Relaxed structures from a DFT study of an O vacancy near the interface of SiO2 on the polar faces of 4H-SiC (model 3)

They can include metastable forms and reference structures, such as a clean host or a free molecule. Learned potentials proposed many of the starting structures, and made any amorphous part.

A periodic cell (C91H8O61Si119, charge +1, net moment 1 μB), relaxed in r2SCAN:
279
Lattice="11.0972 0 0 -0.4268 11.089 0 -0.2774 0.1456 26.3739" pbc="T T T"
C 8.005 0.784 0.615
C 4.144 4.483 0.593
C 3.294 7.46 0.628
C 0.014 0.052 0.697
C 5.012 1.54 0.729
C 1.951 2.185 0.74
C 10.132 3.019 0.72
C 7.165 3.765 0.655
C 1.164 5.221 0.746
C 5.454 9.672 0.717
C 9.305 5.983 0.806
C 6.326 6.727 0.776
C 0.351 8.174 0.801
C 8.523 8.929 0.822
C 2.401 10.415 0.838
Si 9.75 1.265 1.232
Si 3.709 2.758 1.241
Si 6.734 2.035 1.291
Si 0.726 3.5 1.331
Si 8.861 4.252 1.322
Si 5.869 4.984 1.286
Si 2.881 5.721 1.269
Si 5.019 7.948 1.32
Si 7.172 10.17 1.309
Si 4.164 10.908 1.321
Si -0.093 6.463 1.369
Si 8.031 7.197 1.4
Si 2.04 8.656 1.375
Si 10.228 9.444 1.389
Si 1.604 0.543 1.596
C 9.723 1.278 3.175
C 6.732 2.025 3.188
C 3.716 2.768 3.172
C 0.747 3.503 3.228
C 8.86 4.241 3.218
C 5.868 4.979 3.188
C 2.892 5.726 3.184
C 5.015 7.946 3.214
C 7.176 10.156 3.206
C 4.16 10.899 3.222
C -0.091 6.465 3.256
C 8.018 7.204 3.27
C 2.047 8.673 3.264
C 10.181 9.433 3.276
C 1.606 0.549 3.394
Si 6.309 0.299 3.832
Si 8.442 2.512 3.825
Si 5.438 3.258 3.811
Si 2.458 4.005 3.831
Si 7.58 5.47 3.848
Si 4.592 6.216 3.829
Si 3.334 1.057 3.886
Si 0.304 1.797 3.891
Si 10.569 4.742 3.858
Si 1.618 6.949 3.867
Si 9.732 7.702 3.88
Si 6.73 8.436 3.85
Si 3.746 9.174 3.868
Si 0.768 9.893 3.936
Si 8.88 10.656 3.854
C 6.307 0.303 5.737
C 8.44 2.52 5.734
C 5.446 3.263 5.72
C 2.463 4.01 5.739
C 7.582 5.48 5.745
C 4.595 6.225 5.732
C 6.727 8.443 5.748
C 3.325 1.055 5.775
C 0.319 1.795 5.78
C 10.575 4.75 5.758
C 1.617 6.962 5.765
C 9.725 7.708 5.774
C 3.743 9.183 5.765
C 0.763 9.913 5.816
C 8.87 10.659 5.759
Si 6.728 2.031 6.347
Si 5.873 4.991 6.348
Si 1.61 0.564 6.402
Si 9.714 1.294 6.38
Si 3.744 2.782 6.364
Si 0.758 3.522 6.378
Si 8.868 4.25 6.357
Si 2.893 5.733 6.369
Si -0.092 6.478 6.383
Si 8.012 7.212 6.365
Si 5.021 7.949 6.37
Si 2.043 8.684 6.405
Si 10.145 9.429 6.408
Si 7.16 10.162 6.372
Si 4.174 10.906 6.38
C 6.726 2.034 8.243
C 8.876 4.26 8.246
C 5.873 5 8.239
C 1.607 0.57 8.307
C 9.719 1.297 8.268
C 3.739 2.784 8.254
C 0.763 3.526 8.275
C 2.89 5.742 8.267
C -0.09 6.494 8.278
C 8.016 7.221 8.256
C 5.018 7.954 8.265
C 2.036 8.697 8.301
C 10.146 9.44 8.308
C 7.16 10.161 8.269
C 4.166 10.909 8.274
Si 7.162 3.768 8.843
Si 10.991 0.077 8.935
Si 8.014 0.801 8.875
Si 5.011 1.551 8.875
Si 2.043 2.3 8.913
Si 10.15 3.02 8.879
Si 4.166 4.503 8.868
Si 1.18 5.256 8.891
Si 9.298 5.995 8.876
Si 6.312 6.731 8.869
Si 3.312 7.467 8.907
Si 0.331 8.217 8.941
Si 8.444 8.935 8.923
Si 5.449 9.68 8.893
Si 2.461 10.421 8.924
C 7.167 3.776 10.718
C 8.009 0.797 10.76
C 5.002 1.552 10.776
C 2.045 2.315 10.838
C 10.152 3.018 10.775
C 4.163 4.506 10.763
C 1.175 5.268 10.792
C 9.309 6.004 10.764
C 6.317 6.741 10.755
C 3.304 7.475 10.819
C 8.453 8.932 10.846
C 5.444 9.683 10.791
C 2.456 10.433 10.836
C -0.112 0.092 10.856
C 0.335 8.236 10.87
Si 6.729 2.046 11.308
Si 8.883 4.274 11.327
Si 5.884 5.012 11.312
Si 3.769 2.8 11.434
Si 0.74 3.552 11.396
Si 2.889 5.736 11.379
Si -0.101 6.501 11.436
Si 8.023 7.187 11.439
Si 5.027 7.952 11.394
Si 7.156 10.168 11.409
Si 4.17 10.916 11.426
Si 1.604 0.585 11.454
Si 9.675 1.318 11.45
Si 2.044 8.723 11.501
Si 10.146 9.465 11.52
C 6.718 2.031 13.126
C 5.863 5.023 13.139
C 8.912 4.287 13.16
C 1.603 0.627 13.345
C 0.721 3.58 13.327
C 2.898 5.731 13.297
C -0.085 6.515 13.343
C 5.028 7.926 13.275
C 7.14 10.151 13.294
C 4.181 10.923 13.331
C 9.632 1.345 13.399
C 8.029 7.146 13.371
C 3.804 2.813 13.49
C 2.068 8.74 13.481
C 10.147 9.498 13.484
Si 6.325 0.37 13.824
Si 2.444 4.019 13.78
Si 4.638 6.189 13.843
Si 0.262 1.847 13.873
Si 8.288 2.69 13.892
Si 5.67 3.346 13.921
Si 10.494 4.825 13.932
Si 7.543 5.311 13.899
Si 1.632 6.971 13.926
Si 6.744 8.388 13.861
Si 3.339 1.053 13.972
Si 9.718 7.724 14.014
Si 3.851 9.187 14.006
Si 8.779 10.698 14.031
Si 0.78 10.03 14.091
C 7.172 3.778 15.139
O 6.463 0.602 15.442
O 0.162 2.039 15.48
O 4.695 5.964 15.472
O 1.778 6.745 15.538
H 9.733 7.68 15.495
O 6.7 8.25 15.485
O 3.333 0.93 15.61
O 10.197 4.947 15.581
O 4.226 9.157 15.636
O 0.919 10.336 15.734
O 8.466 10.717 15.669
O 1.858 4.056 16.105
H 7.168 3.768 16.224
Si 5.557 8.75 16.521
Si 7.122 11.129 16.51
Si 2.287 0.245 16.649
Si 0.86 2.768 16.716
Si 1.89 5.664 16.713
Si 4.697 6.059 17.084
Si 10.381 4.998 17.208
O 6.306 9.955 17.303
O 1.629 1.553 17.426
O 5.243 7.516 17.523
O 7.942 1.186 17.562
O -0.28 3.471 17.619
O 0.599 5.856 17.619
O 3.175 5.909 17.613
O 5.456 4.789 17.702
O 2.537 10.516 17.849
O 9.26 5.715 18.102
Si 7.565 1.689 19.038
O 6.917 3.167 19.01
Si 5.576 4.053 19.145
O 4.314 3.105 19.536
Si 2.478 10.451 19.468
Si 9.484 6.341 19.618
O 6.514 0.666 19.743
O 10.335 7.73 19.753
O 8.912 1.763 19.927
O 3.78 9.594 19.906
O 1.123 9.657 19.875
O 2.93 0.866 20.105
O 7.985 6.665 20.085
O 5.731 5.225 20.235
O 10.226 5.161 20.461
O 5.728 7.854 20.598
Si 3.708 2.157 20.729
Si 0.247 8.582 20.712
Si 6.558 6.488 20.807
Si 4.66 8.95 21.104
Si 6.188 0.63 21.344
Si 8.948 1.76 21.547
O 1.186 7.516 21.46
O 4.919 1.58 21.64
O 2.762 3.049 21.689
O 5.469 10.189 21.799
O -0.508 9.399 21.887
O 10.016 0.673 22.032
Si 10.249 4.576 21.98
O 7.479 1.287 22.075
O 9.369 3.218 22.075
O 2.841 5.687 22.121
O 3.652 8.211 22.117
O 6.854 6.135 22.351
Si 2.421 7.22 22.441
O 0.637 4.295 22.549
Si 2.261 4.262 22.639
O 9.522 5.702 22.874
Si 10.008 10.49 22.913
Si 8.089 6.25 23.382
O 8.368 7.841 23.595
O 2.003 7.451 24.016
O -0.082 11.078 24.042
O 2.784 4.138 24.185
Si 7.965 9.203 24.433
O 8.016 10.921 24.384
O 7.526 2.482 24.642
O 5.362 4.001 24.618
O 7.687 5.235 24.605
O 6.376 8.936 24.616
O 3.854 9.095 24.732
O 5.939 0.291 24.779
O 4.166 6.363 24.777
Si 7.43 0.922 25.131
Si 4.003 4.761 25.09
Si 3.204 7.654 25.129
Si 6.892 3.916 25.165
Si 5.187 9.835 25.245
Si 0.817 0.41 25.523
O 1.346 1.988 25.686
O 8.703 8.854 25.826
O 1.742 10.577 25.784
H 4.713 1.659 26.008
H 9.891 3.213 25.996
H 0.837 5.366 26.021
H 9.04 6.166 26.089
H 6.1 6.904 26.057
H 0.072 8.325 26.078

A periodic cell (C91H8O61Si119, charge +1, net moment 1 μB), relaxed in r2SCAN:
279
Lattice="11.0972 0 0 -0.4268 11.089 0 -0.2774 0.1456 26.3739" pbc="T T T"
C 4.118 4.503 0.601
C 3.267 7.491 0.601
C 0.027 0.062 0.737
C 8.02 0.794 0.665
C 5.021 1.534 0.694
C 1.951 2.193 0.744
C 10.122 3.021 0.722
C 7.129 3.77 0.677
C 1.148 5.23 0.74
C 5.498 9.65 0.67
C 9.291 5.977 0.789
C 6.305 6.717 0.754
C 0.326 8.182 0.786
C 8.5 8.991 0.816
C 2.405 10.418 0.831
Si 3.708 2.758 1.232
Si 9.762 1.273 1.267
Si 6.729 2.034 1.309
Si 0.718 3.506 1.33
Si 8.844 4.252 1.319
Si 5.845 4.989 1.302
Si 2.859 5.743 1.268
Si 8.023 7.213 1.34
Si 5.008 7.949 1.305
Si 4.179 10.893 1.276
Si -0.111 6.466 1.365
Si 2.019 8.669 1.375
Si 10.221 9.456 1.401
Si 7.164 10.192 1.366
Si 1.616 0.553 1.612
C 9.723 1.287 3.193
C 6.722 2.032 3.196
C 3.717 2.771 3.161
C 0.742 3.509 3.224
C 8.85 4.248 3.212
C 5.855 4.991 3.191
C 2.88 5.739 3.176
C -0.102 6.47 3.248
C 8.011 7.227 3.226
C 5.005 7.951 3.198
C 7.159 10.174 3.237
C 4.163 10.898 3.193
C 2.034 8.677 3.259
C 10.171 9.437 3.278
C 1.609 0.554 3.402
Si 6.295 0.309 3.845
Si 8.435 2.52 3.833
Si 5.432 3.266 3.817
Si 2.454 4.01 3.825
Si 7.573 5.486 3.835
Si 4.58 6.225 3.83
Si 6.72 8.443 3.847
Si 3.339 1.059 3.88
Si 0.306 1.804 3.9
Si 10.561 4.747 3.857
Si 1.606 6.954 3.868
Si 9.721 7.707 3.875
Si 3.739 9.18 3.858
Si 0.762 9.898 3.941
Si 8.874 10.665 3.868
C 6.299 0.309 5.741
C 8.435 2.525 5.734
C 5.441 3.27 5.719
C 2.46 4.013 5.731
C 7.576 5.489 5.733
C 4.586 6.23 5.728
C 6.72 8.442 5.742
C 3.327 1.058 5.769
C 0.318 1.801 5.782
C 10.57 4.752 5.753
C 1.61 6.964 5.762
C 9.717 7.709 5.767
C 3.739 9.187 5.755
C 0.759 9.915 5.815
C 8.866 10.662 5.762
Si 5.865 4.997 6.349
Si 1.609 0.567 6.401
Si 9.711 1.299 6.382
Si 6.723 2.037 6.351
Si 3.74 2.787 6.367
Si 0.756 3.527 6.382
Si 8.862 4.256 6.356
Si 2.887 5.734 6.373
Si -0.097 6.479 6.385
Si 8.006 7.214 6.366
Si 5.014 7.95 6.37
Si 2.04 8.684 6.406
Si 10.141 9.43 6.408
Si 7.155 10.164 6.37
Si 4.171 10.908 6.382
C 6.723 2.037 8.239
C 8.871 4.263 8.242
C 5.865 5.002 8.239
C 1.606 0.571 8.298
C 9.717 1.298 8.261
C 3.736 2.789 8.254
C 0.762 3.529 8.274
C 2.885 5.74 8.268
C -0.09 6.491 8.278
C 8.013 7.219 8.254
C 5.012 7.95 8.262
C 2.037 8.692 8.298
C 10.145 9.437 8.302
C 7.158 10.159 8.261
C 4.165 10.909 8.267
Si 7.156 3.772 8.844
Si 10.99 0.076 8.929
Si 8.01 0.801 8.866
Si 5.006 1.553 8.874
Si 2.042 2.3 8.917
Si 10.147 3.021 8.877
Si 4.157 4.506 8.889
Si 1.181 5.255 8.907
Si 9.298 5.995 8.878
Si 6.308 6.728 8.871
Si 3.309 7.456 8.918
Si 0.331 8.214 8.939
Si 8.444 8.933 8.918
Si 5.447 9.674 8.886
Si 2.46 10.421 8.915
C 8.006 0.793 10.743
C 7.161 3.78 10.717
C -0.112 0.087 10.845
C 4.999 1.554 10.764
C 2.048 2.309 10.831
C 10.151 3.016 10.764
C 4.151 4.509 10.789
C 1.177 5.262 10.81
C 9.316 6.002 10.766
C 6.317 6.734 10.756
C 3.302 7.455 10.833
C 8.456 8.926 10.836
C 5.446 9.669 10.776
C 2.458 10.43 10.814
C 0.338 8.232 10.863
Si 6.725 2.045 11.293
Si 8.883 4.269 11.321
Si 5.873 5.011 11.33
Si 1.608 0.582 11.44
Si 9.672 1.316 11.432
Si 0.744 3.538 11.413
Si -0.09 6.5 11.445
Si 8.025 7.18 11.434
Si 5.025 7.94 11.396
Si 7.158 10.162 11.389
Si 4.176 10.911 11.394
Si 3.765 2.799 11.468
Si 2.874 5.723 11.462
Si 2.054 8.722 11.482
Si 10.15 9.459 11.509
C 6.722 2.03 13.107
C 8.912 4.285 13.154
C 5.85 5.024 13.162
C 1.611 0.616 13.33
C 0.722 3.547 13.303
C 5.033 7.909 13.28
C 7.147 10.142 13.269
C 4.198 10.908 13.285
C 9.624 1.332 13.369
C 2.863 5.706 13.424
C -0.069 6.515 13.364
C 8.032 7.138 13.364
C 2.087 8.752 13.428
C 3.799 2.806 13.458
C 10.156 9.487 13.478
Si 6.331 0.364 13.779
Si 6.751 8.384 13.839
Si 3.368 1.047 13.917
Si 0.25 1.827 13.855
Si 8.29 2.683 13.875
Si 5.652 3.327 13.91
Si 10.529 4.79 13.884
Si 7.542 5.3 13.899
Si 4.616 6.177 13.889
Si 2.404 3.947 14.039
Si 1.637 7.021 13.965
Si 9.716 7.713 14.008
Si 3.865 9.188 13.975
Si 8.786 10.693 14.002
Si 0.803 10.018 14.056
C 7.17 3.759 15.133
O 6.452 0.587 15.399
O 3.431 0.85 15.545
O 0.132 1.918 15.477
O 10.288 4.884 15.537
O 4.696 5.999 15.535
H 9.717 7.67 15.494
O 6.735 8.284 15.468
O 1.711 7.192 15.632
O 4.241 9.148 15.621
O 8.475 10.723 15.643
O 2.101 3.696 15.698
O 1 10.254 15.714
H 7.177 3.743 16.22
Si 1.079 2.682 16.53
Si 5.595 8.787 16.495
Si 7.127 11.15 16.456
Si 2.395 0.174 16.577
Si 10.543 4.904 17.119
Si 4.676 6.155 17.13
Si 1.785 6.849 17.17
O 6.327 9.994 17.288
O 1.747 1.462 17.351
O 7.915 1.24 17.483
O 0.114 3.498 17.546
O 5.331 7.575 17.538
O 0.556 5.984 17.612
O 3.149 6.256 17.711
O 5.314 4.874 17.845
O 2.693 10.46 17.779
O 9.307 5.428 18.028
Si 7.547 1.693 18.968
O 6.924 3.186 18.975
Si 5.592 4.066 19.218
Si 2.587 10.447 19.385
Si 9.538 6.135 19.483
O 10.405 7.565 19.474
O 4.356 3.094 19.612
O 6.489 0.681 19.686
O 1.14 9.675 19.698
O 8.925 1.687 19.82
Si 0.74 8.139 19.888
O 3.789 9.478 19.869
O 8.09 6.532 20.028
O 3.016 0.818 20.085
O 5.853 5.146 20.393
O 10.387 5.075 20.372
O 5.839 7.795 20.547
Si 3.77 2.107 20.769
Si 6.691 6.454 20.838
Si 4.736 8.866 21.043
Si 6.229 0.571 21.298
O 1.251 7.577 21.286
Si 8.987 1.689 21.43
O 4.966 1.501 21.673
O 2.838 2.983 21.75
O 5.511 10.122 21.716
O 9.335 3.176 21.929
Si 10.316 4.451 21.874
O 10.081 0.649 21.993
O 7.544 1.191 22.002
O 3.741 8.088 22.042
O 2.725 5.65 22.102
O 7.057 6.304 22.404
Si 2.435 7.216 22.381
O 0.649 4.089 22.499
Si 2.257 4.191 22.654
O 9.634 5.602 22.752
O 8.733 9.63 23.255
Si 9.482 11.058 23.45
Si 8.243 5.977 23.45
O 1.974 7.579 23.911
O -0.139 11.039 24.102
O 2.725 4.146 24.212
O 8.631 7.274 24.304
Si 8.036 8.743 24.422
O 9.003 0.839 24.453
O 7.829 4.863 24.51
O 6.428 8.619 24.504
O 5.302 4.185 24.596
O 7.095 2.419 24.66
O 4.041 6.405 24.742
O 3.941 9.104 24.68
O 5.942 11.097 24.655
Si 3.92 4.822 25.113
Si 3.153 7.734 25.088
Si 7.568 0.99 25.191
Si 6.763 3.875 25.204
Si 5.366 9.673 25.192
Si 0.814 0.401 25.559
O 1.357 1.974 25.695
O 8.521 9.442 25.785
O 1.735 10.552 25.778
H 4.752 1.663 25.968
H 9.877 3.194 25.997
H 0.818 5.372 26.014
H 6.044 6.863 26.032
H 9.052 6.136 26.074
H 0.05 8.34 26.062

A periodic cell (C91H8O61Si119, charge +1, net moment 1 μB), relaxed in r2SCAN:
279
Lattice="11.0972 0 0 -0.4268 11.089 0 -0.2774 0.1456 26.3739" pbc="T T T"
C 4.118 4.506 0.595
C 3.288 7.495 0.631
C 0.038 0.067 0.742
C 8.031 0.8 0.67
C 5.029 1.536 0.696
C 1.958 2.197 0.746
C 10.129 3.026 0.721
C 7.13 3.772 0.679
C 1.157 5.236 0.742
C 5.512 9.656 0.684
C 9.299 5.981 0.789
C 6.313 6.722 0.761
C 0.338 8.187 0.788
C 8.511 8.995 0.819
C 2.416 10.423 0.84
Si 3.715 2.763 1.226
Si 9.772 1.277 1.265
Si 6.736 2.037 1.307
Si 0.726 3.512 1.327
Si 8.847 4.255 1.312
Si 5.846 4.993 1.296
Si 2.868 5.747 1.271
Si 8.031 7.217 1.339
Si 5.022 7.955 1.317
Si 4.19 10.896 1.279
Si -0.103 6.471 1.36
Si 2.031 8.673 1.38
Si 10.232 9.46 1.398
Si 7.176 10.197 1.368
Si 1.624 0.557 1.614
C 9.729 1.291 3.196
C 6.727 2.034 3.198
C 3.723 2.774 3.161
C 0.747 3.513 3.224
C 8.854 4.25 3.21
C 5.858 4.994 3.19
C 2.886 5.741 3.182
C -0.096 6.474 3.247
C 8.017 7.231 3.227
C 5.015 7.956 3.209
C 7.167 10.178 3.241
C 4.17 10.902 3.198
C 2.04 8.682 3.265
C 10.177 9.441 3.279
C 1.614 0.558 3.406
Si 6.301 0.312 3.845
Si 8.439 2.523 3.829
Si 5.437 3.269 3.812
Si 2.458 4.013 3.821
Si 7.577 5.489 3.828
Si 4.586 6.229 3.828
Si 6.728 8.448 3.848
Si 3.344 1.062 3.878
Si 0.31 1.808 3.897
Si 10.565 4.751 3.85
Si 1.611 6.958 3.865
Si 9.727 7.711 3.871
Si 3.745 9.184 3.859
Si 0.766 9.902 3.939
Si 8.88 10.668 3.867
C 6.301 0.31 5.744
C 8.437 2.527 5.734
C 5.444 3.271 5.718
C 2.463 4.014 5.73
C 10.572 4.755 5.75
C 7.58 5.492 5.729
C 4.59 6.233 5.728
C 6.725 8.446 5.744
C 3.329 1.059 5.769
C 0.32 1.802 5.782
C 1.612 6.967 5.761
C 9.72 7.713 5.766
C 3.741 9.19 5.758
C 0.76 9.918 5.816
C 8.869 10.665 5.764
Si 6.725 2.038 6.346
Si 8.864 4.258 6.348
Si 5.87 5 6.339
Si 1.611 0.569 6.397
Si 9.713 1.301 6.379
Si 3.743 2.787 6.359
Si 0.757 3.529 6.373
Si 2.889 5.737 6.363
Si -0.097 6.482 6.377
Si 8.009 7.217 6.361
Si 5.018 7.954 6.365
Si 2.041 8.687 6.4
Si 10.143 9.432 6.406
Si 7.157 10.166 6.369
Si 4.172 10.91 6.38
C 6.722 2.036 8.238
C 3.736 2.787 8.247
C 8.872 4.264 8.238
C 5.87 5.004 8.23
C 1.605 0.572 8.3
C 9.716 1.299 8.263
C 0.761 3.529 8.268
C 2.886 5.743 8.26
C -0.093 6.495 8.272
C 8.013 7.222 8.25
C 5.014 7.955 8.259
C 2.034 8.696 8.294
C 10.143 9.439 8.303
C 7.157 10.161 8.264
C 4.162 10.909 8.27
Si 7.157 3.77 8.834
Si 10.988 0.077 8.927
Si 8.009 0.801 8.867
Si 5.006 1.552 8.868
Si 2.04 2.301 8.905
Si 10.146 3.022 8.87
Si 4.163 4.504 8.862
Si 1.178 5.258 8.887
Si 9.294 5.997 8.87
Si 6.309 6.732 8.863
Si 3.309 7.465 8.902
Si 0.328 8.217 8.934
Si 8.442 8.935 8.918
Si 5.445 9.678 8.887
Si 2.457 10.42 8.915
C 8.003 0.793 10.749
C 7.161 3.774 10.707
C 6.314 6.738 10.749
C 10.981 0.088 10.846
C 4.996 1.551 10.766
C 2.042 2.311 10.827
C 10.148 3.015 10.763
C 4.159 4.504 10.756
C 1.173 5.265 10.787
C 9.306 6.001 10.757
C 3.3 7.468 10.815
C 8.45 8.928 10.839
C 5.439 9.676 10.781
C 2.451 10.427 10.822
C 0.331 8.232 10.862
Si 6.723 2.043 11.295
Si 8.877 4.269 11.312
Si 5.879 5.008 11.306
Si 1.602 0.579 11.438
Si 9.669 1.314 11.436
Si 3.763 2.8 11.43
Si 0.738 3.546 11.386
Si 2.887 5.729 11.383
Si -0.103 6.497 11.429
Si 8.019 7.183 11.434
Si 5.022 7.945 11.39
Si 7.152 10.161 11.398
Si 4.164 10.911 11.407
Si 2.041 8.717 11.49
Si 10.143 9.461 11.512
C 6.712 2.023 13.111
C 8.903 4.278 13.142
C 5.86 5.016 13.133
C 1.602 0.617 13.326
C 0.715 3.566 13.308
C 2.895 5.717 13.306
C -0.085 6.507 13.336
C 5.022 7.914 13.272
C 7.134 10.14 13.278
C 4.173 10.914 13.304
C 9.624 1.335 13.381
C 8.025 7.14 13.37
C 3.796 2.812 13.474
C 2.064 8.732 13.465
C 10.146 9.491 13.479
Si 6.315 0.358 13.795
Si 0.258 1.831 13.846
Si 2.428 4.008 13.813
Si 3.34 1.051 13.943
Si 8.283 2.681 13.876
Si 5.664 3.337 13.91
Si 10.491 4.808 13.898
Si 7.54 5.301 13.89
Si 4.639 6.175 13.852
Si 1.633 6.966 13.919
Si 6.736 8.38 13.858
Si 9.716 7.715 14.009
Si 3.843 9.183 13.986
Si 8.773 10.688 14.015
Si 0.784 10.024 14.081
C 7.169 3.767 15.127
O 6.433 0.577 15.411
O 0.169 1.994 15.456
O 10.192 4.904 15.542
O 4.729 5.933 15.485
O 1.798 6.755 15.536
H 9.735 7.669 15.491
O 6.674 8.245 15.483
O 3.351 0.945 15.577
O 4.204 9.167 15.616
O 8.45 10.703 15.649
O 0.954 10.327 15.725
O 1.863 4.039 16.009
H 7.172 3.756 16.213
Si 5.526 8.758 16.51
Si 7.098 11.117 16.474
Si 2.327 0.247 16.624
Si 0.873 2.737 16.673
Si 1.901 5.639 16.677
Si 4.714 6.051 17.101
Si 10.374 4.947 17.159
O 6.288 9.956 17.289
O 1.663 1.552 17.401
O 7.898 1.209 17.487
O 5.179 7.541 17.519
O -0.262 3.432 17.58
O 0.595 5.803 17.569
O 3.188 5.81 17.589
O 5.554 4.881 17.804
O 2.622 10.556 17.819
O 9.224 5.643 18.03
Si 7.579 1.654 18.99
O 7.023 3.172 19.032
Si 5.698 4.079 19.211
Si 2.537 10.498 19.441
O 4.428 3.125 19.546
Si 9.509 6.307 19.518
O 10.415 7.662 19.521
O 6.499 0.663 19.697
O 8.97 1.593 19.811
O 1.148 9.721 19.823
O 3.816 9.593 19.864
Si 0.829 8.111 19.991
O 3.01 0.907 20.092
O 8.05 6.689 20.068
O 10.296 5.139 20.342
O 5.896 5.169 20.384
O 5.718 7.801 20.636
Si 3.804 2.185 20.735
Si 6.659 6.512 20.869
Si 4.647 8.928 21.089
Si 6.225 0.588 21.311
Si 9.01 1.671 21.421
O 0.983 7.762 21.588
O 4.993 1.574 21.652
O 2.91 3.136 21.685
Si 10.294 4.473 21.824
O 5.472 10.159 21.771
O 9.339 3.176 21.866
O 10.111 0.66 22.014
O 7.563 1.186 22
O 2.636 5.793 22.117
O 3.571 8.239 22.068
O 0.647 4.107 22.411
O 7.037 6.324 22.431
Si 2.283 7.344 22.463
Si 2.246 4.293 22.602
O 9.614 5.57 22.772
O 8.736 9.638 23.261
Si 8.234 5.986 23.456
Si 9.5 11.056 23.456
O 1.946 7.6 24.049
O -0.124 11.026 24.115
O 2.707 4.207 24.171
O 8.65 7.279 24.309
Si 8.053 8.745 24.425
O 9.027 0.838 24.469
O 7.796 4.897 24.535
O 6.446 8.624 24.524
O 5.282 4.151 24.601
O 7.123 2.429 24.662
O 3.958 9.112 24.711
O 5.955 11.107 24.669
O 4.077 6.422 24.764
Si 3.911 4.834 25.093
Si 3.179 7.74 25.129
Si 7.588 0.997 25.191
Si 6.752 3.877 25.203
Si 5.385 9.68 25.202
Si 0.827 0.404 25.56
O 1.365 1.981 25.698
O 8.541 9.444 25.792
O 1.751 10.562 25.789
H 4.76 1.662 25.971
H 9.885 3.196 25.997
H 0.831 5.381 26.016
H 6.049 6.874 26.039
H 9.057 6.144 26.074
H 0.069 8.345 26.064
